Computed values

[the Boltzmann equation for a metal (on r²SCAN's electron-phonon coupling, with PBEsol's spin-orbit correction)] Lu2Th3Sn3B in P63/mcm, spin-orbit: if heavy: phonon-limited resistivity at 300 K = 112.40 μΩ cm, phonon-limited resistivity at 300 K along the best direction in r2SCAN, with any correction for spin-orbit coupling = 58.33 μΩ cm, ratio of the highest to the lowest resistivity by direction in r2SCAN, with any correction for spin-orbit coupling = 3.59, mean free path of electrons at 300 K = 3.3 nm, Drude lifetime of the electrons at 300 K in r2SCAN, with any correction for spin-orbit coupling = 11.1 fs, resistivity at 300 K of a square wire 8 nm wide in r2SCAN, with any correction for spin-orbit coupling = 71.5 μΩ cm
[phonons alone in PBEsol, with the spins held in order, at 300 K] MnPd7 in P-6m2: phonon-limited resistivity at 300 K = 12.87 μΩ cm, phonon-limited mean free path of electrons at 300 K = 14.2 nm
[the Boltzmann equation for a metal (on r²SCAN's electron-phonon coupling, with PBEsol's spin-orbit correction)] TaCrB2 in Amm2, spin-orbit: if heavy: phonon-limited resistivity at 300 K = 28.70 μΩ cm, phonon-limited resistivity at 300 K along the best direction in r2SCAN, with any correction for spin-orbit coupling = 23.62 μΩ cm, ratio of the highest to the lowest resistivity by direction in r2SCAN, with any correction for spin-orbit coupling = 1.77, mean free path of electrons at 300 K in r2SCAN, with any correction for spin-orbit coupling = 3.8 nm, Drude lifetime of the electrons at 300 K in r2SCAN, with any correction for spin-orbit coupling = 7.3 fs, resistivity at 300 K of a square wire 8 nm wide in r2SCAN, with any correction for spin-orbit coupling = 33.0 μΩ cm
[phonons alone in PBEsol, with the spins held in order, at 300 K] L12 MnNi3 in Pm-3m: phonon-limited resistivity at 300 K = 5.82 μΩ cm, phonon-limited mean free path of electrons at 300 K = 19.7 nm; vs experimental value: resistivity = 30 μΩ cm (ordered fcc, atomically ordered, before neutron irradiation)
[phonons alone in r²SCAN, at 300 K] ScMgB4 in Pmma, spin-orbit: if heavy: phonon-limited resistivity at 300 K = 11.43 μΩ cm, mean free path of electrons at 300 K in r2SCAN, with any correction for spin-orbit coupling = 19.6 nm
[phonons alone in PBEsol, with the spins held in order, at 300 K] L21 MnCo2As: phonon-limited resistivity at 300 K = 12.01 μΩ cm
[phonons alone in r²SCAN, at 300 K] rock-salt ZrC, spin-orbit: if heavy: phonon-limited resistivity at 300 K = 18.22 μΩ cm, mean free path of electrons at 300 K in r2SCAN, with any correction for spin-orbit coupling = 20.5 nm; vs experimental value: resistivity = 68 μΩ cm
[phonons alone in r²SCAN, at 300 K] Sc3H2S2 in R-3m, spin-orbit: if heavy: phonon-limited resistivity at 300 K = 30.95 μΩ cm, mean free path of electrons at 300 K in r2SCAN, with any correction for spin-orbit coupling = 6.5 nm
[the Boltzmann equation for a metal (on r²SCAN's electron-phonon coupling, with PBEsol's spin-orbit correction)] Sc3Pd7Au2 in P4/mmm, spin-orbit: if heavy: phonon-limited resistivity at 300 K = 6.40 μΩ cm, phonon-limited resistivity at 300 K along the best direction in r2SCAN, with any correction for spin-orbit coupling = 6.33 μΩ cm, ratio of the highest to the lowest resistivity by direction in r2SCAN, with any correction for spin-orbit coupling = 1.02, mean free path of electrons at 300 K in r2SCAN, with any correction for spin-orbit coupling = 49.3 nm, Drude lifetime of the electrons at 300 K in r2SCAN, with any correction for spin-orbit coupling = 61.3 fs, resistivity at 300 K of a square wire 8 nm wide in r2SCAN, with any correction for spin-orbit coupling = 21.0 μΩ cm
[phonons alone in PBEsol, with the spins held in order, at 300 K] FePd3 in I4/mmm: phonon-limited resistivity at 300 K = 5.40 μΩ cm, phonon-limited mean free path of electrons at 300 K = 38.8 nm
[phonons alone in r²SCAN, at 300 K] Sc2ZrN3 in Immm, spin-orbit: if heavy: phonon-limited resistivity at 300 K = 11.18 μΩ cm, mean free path of electrons at 300 K in r2SCAN, with any correction for spin-orbit coupling = 12.9 nm
[phonons alone in PBEsol, with the spins held in order, at 300 K] FeCo4Ni3 in R-3m: phonon-limited resistivity at 300 K = 2.34 μΩ cm, phonon-limited mean free path of electrons at 300 K = 62.6 nm